1. surface reaction AlH2I* → AlH2* + I* over η2-CuAl(001) (Al/Cu termination, b < c < a setting): harmonic transition-state theory on rev-vdW-DF2 (remark: this method missed its lab check on barriers) log10 of the forward rate constant in s⁻¹ at 200 °C 11.4, log10 of the forward rate constant in s⁻¹ at 300 °C 11.6, log10 of the forward rate constant in s⁻¹ at 400 °C 11.7, 300 °C reverse rate constant per site at unit coverages, log10(k/s⁻¹) 10.1, log10 of the reactive sticking probability at 300 °C 0.0
2. CH3C(CH)O(ads) → CH3C(C)O(ads) + H(ads) on Al-terminated RuAl(100): harmonic transition-state theory on rev-vdW-DF2 (remark: this method missed its lab check on barriers) log10 of the forward rate constant in s⁻¹ at 200 °C -0.9, log10 of the forward rate constant in s⁻¹ at 300 °C 1.4, log10 of the forward rate constant in s⁻¹ at 400 °C 3.1, 300 °C reverse rate constant per site at unit coverages, log10(k/s⁻¹) 3.3
3. MoF6* → MoF5* + F* on Si-terminated Mo3Si(110) with 14.8 F nm⁻² preadsorbed, 1.35 nm² cell: harmonic transition-state theory on optB88-vdW//rev-vdW-DF2 (remark: the same calculation in rev-vdW-DF2 missed its lab check on clean surfaces' barriers; the surface itself rearranges; the layer has a lower arrangement that the search missed; the saddle has no imaginary mode on a rigid slab; the layer rearranges into a higher form than its reference, and a lower one may exist; may include a further rebuilding of the surface) log10 of the forward rate constant in s⁻¹ at 200 °C 7.1, log10 of the forward rate constant in s⁻¹ at 300 °C 8.0, log10 of the forward rate constant in s⁻¹ at 400 °C 8.7
4. the reaction N2O* → NO* + N* on Ru(0001) precovered with 9.8 O per nm², 1.02 nm² cell: harmonic transition-state theory on r²SCAN+rVV10//rev-vdW-DF2 (remark: the same calculation in rev-vdW-DF2 missed its lab check on clean surfaces' barriers; the barrier may be too high, as the path starts above the reactants' lowest state) log10 of the forward rate constant in s⁻¹ at 200 °C 2.6, log10 of the forward rate constant in s⁻¹ at 300 °C 4.2, log10 of the forward rate constant in s⁻¹ at 400 °C 5.4, 300 °C reverse rate constant per site at unit coverages, log10(k/s⁻¹) -3.6, log10 of the reactive sticking coefficient at 300 °C, neglecting site blocking by the layer -3.8
5. reaction Ni(iPr-amd)2* → Ni(iPr-amd)* + iPr-amd* on Al/Ni-terminated NiAl(110) precovered with 8.5 H per nm², 1.64 nm² cell, iPr-amd: N,N'-diisopropylacetamidinate: harmonic transition-state theory on r²SCAN+rVV10//rev-vdW-DF2 (remark: the same calculation in rev-vdW-DF2 missed its lab check on clean surfaces' barriers; the barrier may be far too high, as the path may not begin at the reactant's lowest pose; the surface itself rearranges; DFT didn't follow the whole path; may be too fast, as any rise to the separated fragments isn't counted) log10 of the forward rate constant in s⁻¹ at 200 °C 7.5, log10 of the forward rate constant in s⁻¹ at 300 °C 8.4, log10 of the forward rate constant in s⁻¹ at 400 °C 9.0
6. the reaction Cu(P(CH3)3)(Cp)* → Cu(P(CH3)3)* + (Cp)* on Al-terminated θ-CuAl2(001) precovered with 6.0 C2H5 per nm², 1.83 nm² cell: harmonic transition-state theory on rev-vdW-DF2 (remark: this method missed its lab check on clean surfaces' barriers; the surface itself rearranges; it may split as it lands; the saddle has no imaginary mode on a rigid slab; the layer rearranges into a higher form than its reference, and a lower one may exist; the search may have missed a lower arrangement of the layer; getting through the layer probably has a higher barrier; may be too fast, as any rise to the separated fragments isn't counted) log10 of the forward rate constant in s⁻¹ at 200 °C -12.6, log10 of the forward rate constant in s⁻¹ at 300 °C -8.8, log10 of the forward rate constant in s⁻¹ at 400 °C -6.1
7. the reaction N2H4* → NH2NH* + H* on Mo(110) precovered with 2.9 (CH3)3CN per nm², 1.75 nm² cell: harmonic transition-state theory on r²SCAN+rVV10//rev-vdW-DF2 (remark: the same calculation in rev-vdW-DF2 missed its lab check on clean surfaces' barriers) log10 of the forward rate constant in s⁻¹ at 200 °C 9.3, log10 of the forward rate constant in s⁻¹ at 300 °C 10.0, log10 of the forward rate constant in s⁻¹ at 400 °C 10.5, 300 °C reverse rate constant per site at unit coverages, log10(k/s⁻¹) -5.0
8. decomposition of MoOBr* into MoO* and Br* over the Mo/Si-terminated (110) facet of MoSi2 in its tetragonal phase: harmonic transition-state theory on RPBE//rev-vdW-DF2 log10 of the forward rate constant in s⁻¹ at 200 °C -6.2, log10 of the forward rate constant in s⁻¹ at 300 °C -2.9, log10 of the forward rate constant in s⁻¹ at 400 °C -0.6, 300 °C reverse rate constant per site at unit coverages, log10(k/s⁻¹) 7.1
9. Al(CH3CH(CH2)CH3)2(EtCp)* → Al(CH3CH(CH2)CH3)2* + EtCp* on Al/Ir-terminated IrAl(110): harmonic transition-state theory on RPBE//rev-vdW-DF2 (remark: an adsorbate's ring lies on the surface, and has nearly left its metal; no saddle was found on the path) log10 of the forward rate constant in s⁻¹ at 200 °C 13.0, log10 of the forward rate constant in s⁻¹ at 300 °C 13.1, log10 of the forward rate constant in s⁻¹ at 400 °C 13.1
10. decomposition of adsorbed Ir(cyclo[C(CH2)CHCHCHCH])(1,3-cyclohexadiene) to adsorbed Ir(1,3-cyclohexadiene) and adsorbed cyclo[C(CH2)CHCHCHCH] on the (111) surface of iridium, chd: 1,3-cyclohexadiene: harmonic transition-state theory on r²SCAN+rVV10//rev-vdW-DF2 (remark: the same calculation in rev-vdW-DF2 missed its lab check on barriers; an adsorbate's ring lies on the surface, and has nearly left its metal) log10 of the forward rate constant in s⁻¹ at 200 °C 9.9, log10 of the forward rate constant in s⁻¹ at 300 °C 10.5, log10 of the forward rate constant in s⁻¹ at 400 °C 11.0
11. reaction Hf(N(CH3)2)2Cp(NH)* → Hf(N(CH3)2)Cp(NH)* + N(CH3)2* on Hf/N-terminated HfN(100): harmonic transition-state theory on optB88-vdW//rev-vdW-DF2 (remark: the same calculation in rev-vdW-DF2 missed its lab check on barriers) log10 of the forward rate constant in s⁻¹ at 200 °C 8.7, log10 of the forward rate constant in s⁻¹ at 300 °C 9.5, log10 of the forward rate constant in s⁻¹ at 400 °C 10.1, 300 °C reverse rate constant per site at unit coverages, log10(k/s⁻¹) 4.7
12. CH2CHCH(ads) → CH2CCH(ads) + H(ads) on Al-terminated Ni2Al3(10-11): harmonic transition-state theory on r²SCAN+rVV10//rev-vdW-DF2 (remark: the same calculation in rev-vdW-DF2 missed its lab check on barriers) log10 of the forward rate constant in s⁻¹ at 200 °C 2.2, log10 of the forward rate constant in s⁻¹ at 300 °C 4.1, log10 of the forward rate constant in s⁻¹ at 400 °C 5.4, 300 °C reverse rate constant per site at unit coverages, log10(k/s⁻¹) 1.3
13. Al(C2H5)3* → Al(C2H5)2* + C2H5* step on a mixed Al/Rh-terminated RhAl(110) slab carrying 9.9 co-adsorbed F per nm², 1.01 nm² cell: harmonic transition-state theory on r²SCAN+rVV10//rev-vdW-DF2 (remark: the same calculation in rev-vdW-DF2 missed its lab check on clean surfaces' barriers; the surface itself rearranges; the layer rearranges into a lower form than its reference; it may split as it lands; the layer has a lower arrangement that the search missed; counts from the reactant's rearranged layer; the top may be too high, as its layer is in a higher form than the reactant's; the search may have missed a lower arrangement of the layer; may include a further rebuilding of the surface; may be too fast, as any rise to the separated fragments isn't counted) log10 of the forward rate constant in s⁻¹ at 200 °C 10.6, log10 of the forward rate constant in s⁻¹ at 300 °C 10.9, log10 of the forward rate constant in s⁻¹ at 400 °C 11.1
14. reaction TaCp2N* → TaCpN* + (Cp)* on N-terminated ε-TaN(10-11): harmonic transition-state theory on optB88-vdW//rev-vdW-DF2 (remark: the same calculation in rev-vdW-DF2 missed its lab check on barriers; an adsorbate's ring lies on the surface, and has nearly left its metal) log10 of the forward rate constant in s⁻¹ at 200 °C 10.7, log10 of the forward rate constant in s⁻¹ at 300 °C 11.1, log10 of the forward rate constant in s⁻¹ at 400 °C 11.4
15. SiHCl3* scission to SiCl3* + H* on Si-terminated RhSi (011) (MnP structure type, axis convention b < a < c) precovered by 10.1 F nm⁻², 1.58 nm² cell: harmonic transition-state theory on rev-vdW-DF2 (remark: this method missed its lab check on clean surfaces' barriers; the surface itself rearranges; the layer rearranges into a lower form than its reference; the layer has a lower arrangement that the search missed; counts from the reactant's rearranged layer; the top may be too high, as its layer is in a higher form than the reactant's; may include a further rebuilding of the surface; may be too fast, as any rise to the separated fragments isn't counted) log10 of the forward rate constant in s⁻¹ at 200 °C 5.2, log10 of the forward rate constant in s⁻¹ at 300 °C 6.3, log10 of the forward rate constant in s⁻¹ at 400 °C 7.1
16. reaction Ni(cyclo[C(CHCH3)CHCHCHCH])(EtCp)* → Ni(EtCp)* + cyclo[C(CHCH3)CHCHCHCH]* on Ni(111): harmonic transition-state theory on RPBE//rev-vdW-DF2 (remark: an adsorbate's ring lies on the surface, and has nearly left its metal) log10 of the forward rate constant in s⁻¹ at 200 °C 11.9, log10 of the forward rate constant in s⁻¹ at 300 °C 12.1, log10 of the forward rate constant in s⁻¹ at 400 °C 12.3
17. the reaction Rh(hfac)(CO)2* → Rh(CF3C(O)CC(CF3)O)(CO)2* + H* on Rh(111) precovered with 23.5 B per nm², 1.57 nm² cell, hfac: hexafluoroacetylacetonate: harmonic transition-state theory on RPBE//rev-vdW-DF2 (remark: the surface itself rearranges; the layer has a lower arrangement that the search missed; the barrier may be too high, as the path starts above the reactants' lowest state; the layer rearranges into a higher form than its reference, and a lower one may exist; the search may have missed a lower arrangement of the layer; only an estimate, as no saddle converged; may be too fast, as any rise to the separated fragments isn't counted) log10 of the forward rate constant in s⁻¹ at 200 °C -6.6, log10 of the forward rate constant in s⁻¹ at 300 °C -2.9, log10 of the forward rate constant in s⁻¹ at 400 °C -0.3
18. Si3H8(ads) → SiH3SiH2SiH2(ads) + H(ads) on NiSi2(111) (Si termination, Cl precoverage 8.7 nm⁻²), 1.15 nm² cell: harmonic transition-state theory on optB88-vdW//rev-vdW-DF2 (remark: the same calculation in rev-vdW-DF2 missed its lab check on clean surfaces' barriers; the surface itself rearranges; the layer rearranges into a higher form than its reference, and a lower one may exist) log10 of the forward rate constant in s⁻¹ at 200 °C -5.7, log10 of the forward rate constant in s⁻¹ at 300 °C -2.7, log10 of the forward rate constant in s⁻¹ at 400 °C -0.5, 300 °C reverse rate constant per site at unit coverages, log10(k/s⁻¹) 6.1, log10 of the reactive sticking coefficient at 300 °C, neglecting site blocking by the layer -14.7
19. SiH2Cl2* scission to SiH2Cl* + Cl* over Ni-terminated δ-phase Ni2Si (100) (lattice axes b < a < c) carrying 2.9 preadsorbed PF3 per nm², 1.05 nm² cell: harmonic transition-state theory on optB88-vdW//rev-vdW-DF2 (remark: the same calculation in rev-vdW-DF2 missed its lab check on clean surfaces' barriers; the layer rearranges into a higher form than its reference, and a lower one may exist; it may split as it lands; the barrier may be too low, as DFT didn't follow the whole path) log10 of the forward rate constant in s⁻¹ at 200 °C 6.7, log10 of the forward rate constant in s⁻¹ at 300 °C 7.8, log10 of the forward rate constant in s⁻¹ at 400 °C 8.5
20. decomposition of CHNH* to CH* + NH* on D0₂₃-structured (I4/mmm) ZrAl3(110) with Al termination: harmonic transition-state theory on RPBE//rev-vdW-DF2 log10 of the forward rate constant in s⁻¹ at 200 °C 5.4, log10 of the forward rate constant in s⁻¹ at 300 °C 6.8, log10 of the forward rate constant in s⁻¹ at 400 °C 7.8, 300 °C reverse rate constant per site at unit coverages, log10(k/s⁻¹) -2.1
21. decomposition of CoH(PF3)4* to CoH(PF3)3* + PF3* on CH3-covered Co/Si-terminated CoSi(100) at 5.1 CH3/nm², 1.56 nm² cell: harmonic transition-state theory on optB88-vdW//rev-vdW-DF2 (remark: the same calculation in rev-vdW-DF2 missed its lab check on clean surfaces' barriers; it may split as it lands; only an estimate, as no saddle converged; may be too fast, as any rise to the separated fragments isn't counted) log10 of the forward rate constant in s⁻¹ at 200 °C 1.3, log10 of the forward rate constant in s⁻¹ at 300 °C 3.0, log10 of the forward rate constant in s⁻¹ at 400 °C 4.2
22. the reaction SiHCl3* → SiCl3* + H* on Si-terminated tetragonal WSi2(112) precovered with 8.0 Cl per nm², 1.24 nm² cell: harmonic transition-state theory on r²SCAN+rVV10//rev-vdW-DF2 (remark: the same calculation in rev-vdW-DF2 missed its lab check on clean surfaces' barriers; the surface itself rearranges; the layer rearranges into a lower form than its reference; counts from the reactant's rearranged layer; the top may be too high, as its layer is in a higher form than the reactant's; may include a further rebuilding of the surface; may be too fast, as any rise to the separated fragments isn't counted) log10 of the forward rate constant in s⁻¹ at 200 °C -18.6, log10 of the forward rate constant in s⁻¹ at 300 °C -13.3, log10 of the forward rate constant in s⁻¹ at 400 °C -9.5
23. the reaction CHCHCHCHCH* → CHCHCHCHC* + H* on Pt(111): harmonic transition-state theory on rev-vdW-DF2 (remark: this method missed its lab check on barriers) log10 of the forward rate constant in s⁻¹ at 200 °C 8.6, log10 of the forward rate constant in s⁻¹ at 300 °C 9.4, log10 of the forward rate constant in s⁻¹ at 400 °C 10.0, 300 °C reverse rate constant per site at unit coverages, log10(k/s⁻¹) 7.2